| compound | symmetry | case | functional | remark | result |
|---|---|---|---|---|---|
| cubic MgO | #225 | complex of a gallium-on-magnesium substitution and a gallium-on-magnesium substitution, charge +1, spin 1/2, about C2v symmetry, nucleus: O with 2 Ga at 2.03 to 2.27 Å and 4 Mg at 2.05 to 2.21 Å, 2.27 Å from the atom with the most spin, mean of 2 alike | PBEsol on HSE06 geometries | this charge is never the stable one | a_iso(¹⁷O) -128 MHz; uniaxial hyperfine constant b of the oxygen-17 nucleus (A∥ = a + 2b) -8.82 MHz; nuclear quadrupole coupling constant of ¹⁷O -2.10 MHz; N↑ − N↓ in the atom's Voronoi cell 0.072 electrons |
| near-interface H interstitial at Si₃N₄ on GaN(11̄00) | - | 0.8 Å from interface 2 in a-Si₃N₄, bonded to 1 N for q = +1 and to 1 Ga + 1 Si for q = -1 | hybrid DFT (HSE06) | one site in one model; one charge is only metastable; this method missed its lab check; includes rebonding | ΔQ (+1/-1) 5.9 amu^½ Å |
| rhombohedral TaLiO₃ | #161 | LiNbO₃-type | DFT (r2SCAN) | - | Bader charge of O on the site beside 2 Ta and 2 Li -1.29 e; Bader charge of Li on the site beside 6 O 0.90 e |
| TiO₂(110) (rutile, fluorinated, terminal F: 5.2 nm⁻², bridging F: 5.2 nm⁻²) | - | etch step *TiF2 + *O + HF(g) + H2O(g) → *TiF2-F + *O-H + H2O(g) (HF splitting its H-F bond over TiF2 and O, with H2O as the proton's relay), initial bond lengths of one Ti at the site: Ti–O 1.86, 1.90, 1.90, 2.02 Å and Ti–F 1.97, 1.97 Å, 1.15 nm² cell | rev-vdW-DF2//r2SCAN+rVV10 | not checked against measurements; an adsorbed atom ends beneath the surface; other bonds change too; sensitive to the slab's thickness; the surface is metastable, as it has a lower form | lowest reaction energy found among the sites, separated reactants to separated products -1.06 eV |
| clean β-Ga₂O₃(010) slab | - | F atom (in F3Si; bonded to Si; one of 2 alike) of reacted SiF4 (split into F3Si (on Ga and O) and F (on Ga)), 0.73 nm⁻² coverage | PBEsol ΔSCF on r2SCAN+rVV10 geometries | its lab check passed, but had no case like this; the surface is metastable, as it has a lower form; other products may be lower | F 1s BE (vs. E_vac of the adsorbate-free surface, one-point calibration to experiment) 693.25 eV |
| amorphous In-Ga oxide (In:Ga = 1:2) | - | In atom (bonded to 5 O at 2.06 to 2.32 Å), defect-free, quenched sample 3 | LAK on r2SCAN geometries | such values missed their lab check, which had only other elements; a learned potential made the glass | ¹¹⁵In nuclear quadrupole coupling constant (C_Q) -129 MHz |
| 2×1-reconstructed Si₀.₅Ge₀.₅(100) surface, one H per dimer atom | - | etch step H(g) → H (on its neighbour Ge), with the surface's Ge-Ge parted (the first reaction of H• near the Si-Ge back bond of (*Ge)(*Si)SiH2; once the site has reacted with 1 H2), near the site: one Ge atom starts bonded to Si at 2.39, Ge at 2.43, Ge at 2.44, Ge at 2.45 Å, 1.22 nm² cell | r2SCAN+rVV10 | one random arrangement of the alloy | zero-point contribution to the reaction energy, referenced to the separated reactants and taken to the product 0.18 eV |
| H adatom on Ru(101̄5) already carrying 23.6 B atoms/nm² | - | 1.35 nm² surface supercell | optB88-vdW//rev-vdW-DF2 | the same calculation in rev-vdW-DF2 missed its lab check on clean surfaces; the search may have missed a lower arrangement of the layer | E_form (ref. H₂(g)) -0.63 eV; ΔΔE_ads vs. clean surface (positive = weaker binding) -0.02 eV |
| [Ba(C₅H₇O₂)(H₂O)₇]+ (solvent: water) | - | capped square antiprismatic, singlet, ligand bound by 2 carbonyl O; ligand, in any protonation state: acetylacetonate | ωB97M-V/SMD//B3LYP-D4 with 12 explicit outer waters | - | total intrinsic atomic orbital (IAO) charge on the outer waters 0.08 e |
| (CH₃)₃CNH₂(ads) → CH₃C(CH₂)(CH₃)NH₂(ads) + H(ads) on Rh(111) at a CO precoverage of 7.9 nm⁻² | - | 1.01 nm² surface supercell | optB88-vdW//rev-vdW-DF2 | the same calculation in rev-vdW-DF2 missed its lab check on clean surfaces' barriers | forward barrier Ea,fwd, referenced to the adsorbed reactant 0.80 eV; change in transition-state energy from the clean surface, with both energies relative to the gas -0.31 eV |
| CH₂CHNCH₂ on Al-terminated Ni₂Al₃(101̄1) | - | - | detailed balance with unit sticking on r2SCAN+rVV10//rev-vdW-DF2 | the same calculation in rev-vdW-DF2 missed its lab check on binding energies | log₁₀ of the desorption rate coefficient in s⁻¹ at 200 °C -17.5; log₁₀ of the desorption rate coefficient in s⁻¹ at 300 °C -11.2; log₁₀ of the desorption rate coefficient in s⁻¹ at 400 °C -6.7 |
| an O vacancy with added H near the interface of Al2O3 on 4H-SiC(0001) | - | 0.8 Å into the amorphous Al2O3 from interface 1, the Si face, (0001), of 4H-SiC against Al2O3 | hybrid DFT (HSE06) | one site in one model; the passivant doesn't stay bonded at the defect | total spin magnetization in charge state +3 0.00 Bohr magnetons; d_min of the H atom (bond to O, q = +3) 0.975 Å; IAO partial charge on H (charge state +3) 0.41 e |